When a neutral Ga-on-In antisite defect (site 5 of 5) in triclinic In5GaNAs5 [P1] (24-atom cell, from the pure elements) is calculated with r²SCAN+rVV10, the formation energy is -0.31 eV.